DFT results

With r²SCAN+rVV10, we obtain for Cd₃BeTe₄ (space group P4̄3m, no. 215) a magnetization M of 0.00 μ_B/atom.
Calculations on K₃CoF₆ (potassium hexafluorocobaltate(III)) (space group Fm3̄m, no. 225) with HSE06 hybrid DFT yield a theoretical electronic band gap of 5.53 eV.
With HSE06 hybrid DFT, we obtain for wurtzite-stannite copper magnesium tin sulfide a theoretical electronic band gap of 1.54 eV. Experimentally, Cu2MgSnS4 (I-42m) has a band gap of 1.6 eV.
With r2SCAN meta-GGA, we obtain for δ-potassium hexafluoroaluminate a volume per atom of 15.6 A^3/atom.
With r2SCAN meta-GGA, we obtain for Nb₄FeSi (space group P4/mcc, no. 124) a volume per atom of 16.2 A^3/atom.
With r2SCAN meta-GGA, we obtain for L12 HfAl3 (space group Pm-3m) a magnetization M of 0.00 μ_B/atom.
With r2SCAN meta-GGA, we obtain for a (131) slab of ScPt₂Si (space group Cmcm, no. 63) an electron work function of 4.28 eV.
With HSE06 hybrid DFT, we obtain for RbPbI₃ (rubidium lead iodide) (space group Cmcm, no. 63) a theoretical electronic band gap of 3.05 eV.